{"compound": "Ba2YAgO4", "space_group": "No. 123", "method": "PET-OMat-S (machine-learned potential)", "volume [Å³/atom]": 20.7}
{"compound": "Ge3Sn4C3", "space_group": "R3m", "method": "PET-MAD-S 1.6 (machine-learned potential)", "volume [Å³/atom]": 19.3}
{"compound": "LiICl2", "space_group": "No. 194", "method": "MACE-MPA-0 (machine-learned potential)", "C44 [GPa]": 6.76, "Hill-averaged Poisson ratio": 0.326, "polycrystalline longitudinal sound velocity [km/s]": 3.541, "shear sound speed (polycrystalline) [km/s]": 1.798, "Debye temperature derived from elastic moduli [K]": 198.6}
{"compound": "Ru2PtNiAl4", "space_group": "No. 99", "method": "HSE", "bulk modulus B [GPa]": 202}